Pd-Cu-In compound Pd2Cu2In (C2/m, #12) by SOGGA -> density of states within about 0.4 eV of the Fermi energy 0.379 states/eV per atom
Hf-Pd-Cu-Ga compound HfPdCuGa (F-43m, #216), Zr atom occupying a Hf lattice site, sublattice concentration 1/8 by HISS -> density of states within about 0.4 eV of the Fermi energy 0.252 states/eV per atom
La6GeTe5 (C2/m, #12) by r²SCAN+SOC -> density of states within about 0.4 eV of the Fermi energy 0.545 states/eV per atom
Ag2GeSbS4 (Pmn21) by DFT-HSE06 -> density of states within about 0.4 eV of the Fermi energy 0.095 states/eV per atom
Ti-Mn compound TiMn2 (Fd-3m, #227), neutral vacancy on the Ti sublattice, 24-atom supercell by DFT-r2SCAN (remark: doubtful) -> density of states within about 0.4 eV of the Fermi energy 0.977 states/eV per atom, spin polarisation of the electronic states near the Fermi level 15.21 %, cell spin magnetic moment 14.25 μB, maximum spin magnetic moment on a single atom 1.880 μB
W-Mo-Cu-Al compound W3MoCu2Al10 (P4/mmm, #123), neutral vacancy on the W sublattice (next to 8 Al and 4 Cu), 32-atom supercell by DFT-HSE06 -> density of states within about 0.4 eV of the Fermi energy 0.149 states/eV per atom
Ru-Ni-Cu compound Ru2Ni2Cu3 (R3m, #160) by DFT-PBEsol -> density of states within about 0.4 eV of the Fermi energy 1.050 states/eV per atom
scandium palladium germanide (Sc2Pd2Ge) (C2/c, #15) by vdW-DF3-opt1 -> density of states within about 0.4 eV of the Fermi energy 0.574 states/eV per atom